DFT results

crystal & space group & system & functional & remark & energy of substitution [eV] \\
\hline
MgO6RhSr2 & R-3 & sodium at the strontium position, substitution level 1/6 & PBEsol & not the ground state; doubtful & 4.45 \\